r²SCAN+rVV10 gives SnSi2O6 [C2/c] a calculated bandgap energy of 4.14 eV.
Our DFT code (r²SCAN) predicts that 4H-SiC:Ga ([Ga] = 10^18.5 cm⁻³, growth temperature 1525 °C, anion share 0.8) (remark: an upper limit) has a log₁₀ of the concentration of compensating charges in cm⁻³ of 12.
VASP (PBE, rigid bands) predicts that 2% tensile-strained CH3/Si1Ge4Si1/Br with a sheet electron concentration ns = 20×10¹² cm⁻² has a Stark shift of the band gap of -95 meV, a gate voltage Vg of 3.28 V and a t_CET of 1.93 nm.
DFT-r2SCAN gives a H_i center in ScCoGa5 [P4/mmm, tetragonal] a H binding energy (one added atom) of -0.70 eV, a ΔV_rel(H_i) of 3.3 Å^3 and a total magnetic moment of the cell with one extra H atom relative to the pristine cell of 0.00 Bohr magnetons.
DFT-r2SCAN predicts that KSb4F13 [I-4, tetragonal] has a net spin moment of 0.00 μB/atom.
DFT-r2SCAN gives ilmenite-type ZnSnO3 [R-3] a volume per atom of 11.4 Å^3/atom.
DFT-r2SCAN gives Heusler Cu2ZrAl a ΔHf of -0.39 eV per atom.
DFT-HSE06 gives Sc3Te4I [Cm, monoclinic] a calculated bandgap energy of 1.01 eV.
DFT-HSE06 gives ArHgAs4O6 [P6/mmm, hexagonal] a calculated Eg^dir of 2.49 eV.
DFT-r2SCAN predicts that potassium pentafluorotellurate (KTeF5) [Pbcm, orthorhombic] has a ΔHf of -2.58 eV per atom.
DFT-PBEsol predicts that the La contact on Ge(110) with 3 monolayers of ZnSe in between has a work of separation of 1.09 J m-2.
r²SCAN+rVV10 predicts that Ge2TeSeS2 [P1, triclinic] has a net spin moment of 0.00 μB/atom.
VASP (PBEsol) gives Be-doped BAs (10^19.67 cm⁻³) grown at 725 °C with an anion share of 0.6 (remark: in holes, at the solubility limit) a log10 of the doping limit per cubic centimeter of 19.50.
Our DFT code (r²SCAN) gives GaSb grown in a hydrogen ambient (10^−1 bar, 400 °C, anion share 0.65) with Zn at a doping level of 10^19.51 cm⁻³ and given a post-growth anneal at 400 °C a log10 of the p-type carrier density in 1/cm³ of 19.51, an acceptor ionization energy EA of 0.0106 eV, a decimal logarithm of the solubility in atoms per cubic centimetre of 20.61 and a supersaturation in energy terms of -0.548 eV.
VASP (PBEsol) gives Be-doped GaAs (10^19.5 cm⁻³) grown at 950 °C with an anion share of 0.5 a log10 of the p-type carrier density in 1/cm³ of 19.50, a log₁₀ of the concentration of compensating charges in cm⁻³ of 14.85, a decimal logarithm of the solubility in atoms per cubic centimetre of 20.82 and a supersaturation in energy terms of -0.760 eV.
VASP (PBEsol) gives Nb-doped MoTe2 (10^18.5 cm⁻³) grown at 650 °C with an anion share of 0.3 a log10 of the p-type carrier density in 1/cm³ of 18.37 and a supersaturation in energy terms of -0.791 eV.
DFT-HSE06 gives pyrochlore cadmium pyroantimonate a calculated bandgap energy of 2.32 eV.
r²SCAN+rVV10 predicts that black orthorhombic cesium lead iodide has a net spin moment of 0.00 μB/atom.
DFT-r2SCAN gives CsLiF2 [C2/c, monoclinic] a D_calc of 4.17 g cm⁻³, an energy above the convex hull of competing phases of -5 meV per atom and a cohesive energy of the solid of 4.02 eV per atom.
DFT-r2SCAN predicts that CaPoO3 [Pnma, orthorhombic] has a calculated bandgap energy of 1.38 eV.
DFT-PBE gives cerium monotelluride (CeTe) [Fm-3m, cubic] a ΔHf of -1.38 eV per atom. Experimentally, it has a formation enthalpy of -72 kcal/mol, or -1.56 eV/atom (298 K).
DFT-PBE predicts that HfCoGa5 [P4/mmm, tetragonal] has a volume per atom of 16.2 Å^3/atom.
r²SCAN+rVV10 gives the (111) face of gamma-vanadium dihydride [Fm-3m, cubic] a specific surface energy of 1.44 J m-2.
DFT-r2SCAN gives K4OBr2 [I4/mmm, tetragonal] a calculated bandgap energy of 1.41 eV.
DFT-r2SCAN gives CrB-type LaGa [Cmcm, orthorhombic] an elongation of the Wulff shape of 1.08, a particle flatness (Wulff model) of 1.45, a fraction of the Wulff shape covered by the predominant {hkl} family of 44 %, a Wulff-shape surface energy Σγ_hkl A_hkl/ΣA_hkl of 0.77 J m-2, an E_form (5 nm NP) of -0.506 eV per atom and a Wulff shape sphericity Ψ of 0.87.
DFT-r2SCAN gives Ba6Ta2O11 [Cm, monoclinic] a ΔHf of -3.10 eV per atom.
PET-MAD, on a structure that it relaxed and DFT didn't gives the (011) face of Nd3Cu4Ge4 [Immm, orthorhombic] an E_ads(H) (MLIP relaxation and energy) of -0.42 eV.
DFT-r2SCAN predicts that C15 HfW2 [Fd-3m] has a net spin moment of 0.00 μB/atom.
Our DFT code (PBE, five facets) gives the L1_2 phase of Pd3Y with Y richness equal to 0.36 a {100} area fraction of 20.7 %, a spread of the work function Φ of 329 meV and a surface stress (mean) of 0.896 N/m.
DFT-r2SCAN gives Ni4PbSn [I4/mmm, tetragonal] a ΔHf of 0.01 eV per atom.
rev-vdW-DF2 predicts that CaTiBr6 [R3] has a calculated Eg^dir of 1.47 eV.
DFT-PBEsol predicts that silicon in aluminum at −1.5 GPa and 250 °C (remark: positive pressure is hydrostatic tension) has a solute-vacancy binding energy Eb of 0.0627 eV, a solute relaxation volume (ΔV_rel) of -2.75 Å^3 and a ν0 of 2.34 THz.